Q: What does r2SCAN+rVV10 give for the (110) surface of CuGaTeS (I212121)?
A: The semilocal ionisation energy is 5.03 eV and the semilocal electron affinity is 4.34 eV.